With HSE06, we obtain for tetragonal Fe7MnNi3Pt3 (P4mm, No. 99) a formation energy of -0.28 eV/atom.

With r²SCAN, we obtain for trigonal ordered Hf2BiSb0.5P0.5 (P-3m1, No. 164) a formation energy of -0.61 eV/atom.

Calculations on tetragonal Ag2GeMgTe4 (I-42m, No. 121) with r2SCAN+SOC (remark: doubtful: it includes the strain energy of another functional's geometry) yield a formation energy of -0.31 eV/atom.

Calculations on monoclinic Pt3S3Se5V (Cm, No. 8) with GAM (remark: doubtful: it includes the strain energy of another functional's geometry) yield a formation energy of -0.12 eV/atom.